Calculated properties

amorphous InGaZnO4 quenched at 3 K/ps, Zn atom (bonded to 3 O; to 4 O without the defect; 1.75 Å from the defect) at an O vacancy (charge 0; the missing O was bonded to 3 In and 1 Zn; nearest metals Zn at 1.7 Å, In at 1.8 Å, In at 2.6 Å, In at 3.1 Å and In at 3.3 Å)
functional: LAK on r2SCAN geometries
remark: such values missed their lab check; a learned potential made the glass
⁶⁷Zn NQCC (C_Q): -20.1 MHz